- bare a-InGaZnO4, C atom (bonded to 3 H and N; one of 6 alike) of intact adsorbed In(NMe2)3, coverage = 0.86/nm2: PBEsol ΔSCF on r2SCAN+rVV10 geometries (remark: not checked against measurements; one small patch, and a learned potential made the glass) core-level C 1s binding-energy shift (relative to C bonded to 3 H and N in gaseous In(NMe2)3) 0.37 eV
- gas-phase reaction Al(acac)I2 → Al(acac)I + I, acac: acetylacetonate: a collision-limit estimate on PBE0-D3(BJ) with Lindemann falloff (remark: not checked against measurements) upper bound on the rate constant as log10(k/s⁻¹), 300 °C, 100 Pa N2 -15.2
- Sr2Pd3P3 [#71], relaxed using the r2SCAN functional, a the shortest axis and c the longest: LAK + Boltzmann transport with a constant mean free path (remark: the same calculation in r2SCAN missed its lab check; so anisotropic that a polycrystal's value can lie far from the mean) apparent carrier conc. n_Hall at 295 K (from magnitude of avg. RH) 1.07 ×10²² cm⁻³, Hall mobility μH at 295 K per nanometer of mean free path 2.12 cm²/Vs
- amorphous SiO2 on an amorphous InGaZnO4 substrate, Si atom (bonded to 4 O at 1.60 to 1.62 Å; 3.8 Å into the amorphous SiO2 from the interface) in a stack: HSE06 hybrid DFT (remark: one small model of the interface) net charge on Si from ground-state IAO population analysis 1.84 e
- gas-phase ligand-exchange reaction SiH2Cl2 + SiH2I2 → SiHCl2I + SiH3I: r2SCAN-D4//ωB97X-D3(BJ) (remark: not checked against measurements) molar reaction enthalpy ΔrH at T = 298 K 0.6 kJ/mol
- gaseous IrOBr, name: bromooxoiridium: B2GP-PLYP-D3(BJ)//ωB97X-D3(BJ) (remark: not checked against measurements; a ground state's spin is unsure; spin-contaminated) AEA 2.42 eV, first VDE of the corresponding monoanion 2.72 eV
- clean (-111) surface of monoclinic ZrO2, ordered monolayer of the carboxylic acid C3H6O2 (R-COOH → RCOO* + H*, R = ethyl, H* on a surface anion): rev-vdW-DF2 (remark: not checked against measurements; a small difference, which magnifies errors) reaction energy ΔEr per molecule inserted into the monolayer (from 2.25 to 4.51 molecules/nm², negative if downhill) -1.5 eV
- TiN (100), bare, reaction [C4H4N]* + MoO2Cl2 → Cl* + [C4H4N]MoO2Cl* at a full inhibitor layer of pyrrole (bound by pyrrole → C4H4N* + ½ H2; 3.9 per nm²), surface cell area 1.78 nm², p = 10 Pa: transition-state theory on optB88-vdW//r2SCAN+rVV10 (remark: not checked against measurements; its electronic state is in doubt; other bonds change too; the product can fall back, so it assumes a further step that takes 1 s; with estimated vibrations) log10 of the site-normalized net reaction rate in s⁻¹ at 250 °C, with competing channels neglected -2.3, log10 of the site-normalized net reaction rate in s⁻¹ at 400 °C, with competing channels neglected -2.6, log10 of the site-normalized net reaction rate in s⁻¹ at 550 °C, with competing channels neglected -4.8
- layer of adsorbed cyclopentadienyl (Cp) on the Si-terminated (111) surface of NiSi2, in-plane cell area 1.15 nm²: RPBE//rev-vdW-DF2 (remark: not checked against measurements; a forced packing, past saturation) E_f per adsorbate at 6.1 nm⁻² (average, referenced to CH4(g) and H2(g)) 8.05 eV
- Nb in place of Ti at the 180° domain wall on (100) in tetragonal PbTiO3, with a and b clamped to SrTiO3, charge +1, defect at (0.5, 0.5, 0.5) of the non-polar parent's cell, one defect per 145 Å² of wall, wall moving held flat: r2SCAN+rVV10 (remark: not checked against measurements; uncorrected for its images' field, which can attract the wall) barrier to the wall stepping through the defect in the more favourable direction 0.733 eV, energy barrier for the domain wall to step through the defect in the harder direction 0.733 eV, maximum cumulative energy rise as the domain wall passes the defect, easier direction 0.787 eV, ΔE_barrier for the DW to pass the defect, overall, harder direction 0.787 eV
- H in-diffusion saddle point at the (110)-oriented Rh surface, H coverage 1.6 atoms/nm², between the most stable subsurface sites at depths of up to 2.15 Å and 2.15–4.3 Å: rev-vdW-DF2 greatest distance moved by a host atom 0.14 Å, elastic energy of the host crystal 0.30 eV
- HfZrO4 [Cmmm], Si on Hf's site, in the growth that favours it most, with chemical potentials relative to the elements of -7.11 eV for Si and -9.21 eV for Hf: r2SCAN with HSE06 band edges (remark: the host itself is unstable; the chemical potentials are unsure; not checked against measurements) formation energy at the VBM for charge state +3 0.67 eV, formation energy at the VBM for charge state 0 2.39 eV, formation energy at the VBM for charge state -2 12.03 eV, formation energy with the Fermi level at midgap 2.39 eV
- amorphous Si3N4 slab with NH2 and NH densities of 4.3 and 4.3 nm⁻² bearing the N-MoOF3* species left when MoOF4 reacts with N-H* and gives off HF, reaction MoOF3* + H2 → MoHF3(OH)*, A = 1.16 nm² per cell: r2SCAN+rVV10 (remark: not checked against measurements; its edge-sharing tetrahedra may be unusually reactive; one patch of a glass that a learned potential made; the slab has a lower form) ΔE‡ (from the adsorbed state) 2.28 eV, transition-state level, with the zero of energy at the separated reactants 2.20 eV, ΔE_rxn (separated reactants → adsorbed products) 1.29 eV
- amorphous Si2N2O with surface coverages of 1.7 nm⁻² for NH2, 3.4 nm⁻² for OH and 3.4 nm⁻² for NH, reaction N-H* + PH2(tBu) → N-PH(tBu)* + H2 (PH2(tBu) = (tert-butyl)phosphine), A = 1.18 nm² per cell: r2SCAN+rVV10 (remark: not checked against measurements; its edge-sharing tetrahedra may be unusually reactive; one patch of a glass that a learned potential made; the slab has a lower form) reaction energy from the separated reactants to the separated products -0.08 eV
- gaseous Ru(OH)4⁺, doublet, cation of: tetrahydroxoruthenium: ωB97X-D3(BJ) smallest ruthenium–oxygen internuclear separation (central atom to ligand) 1.779 Å, maximum centre-to-ligand Ru–O distance 1.822 Å, smallest oxygen–ruthenium–oxygen angle 87 degrees, largest ∠O–Ru–O 120 degrees
- bare Mo(110) surface, Cl atom (bonded to 3 Mo of the surface; one of 2 alike) of reacted Cl2 (split into 2 × Cl (on Mo)), coverage = 0.89/nm2: RPBE ΔSCF on r2SCAN+rVV10 geometries (remark: not checked against measurements; other products may be lower) Cl 2p3/2 core-level shift vs. Cl-bonded Cl in gaseous Cl2 (adsorbate-free surface work function added to the binding energy) -3.93 eV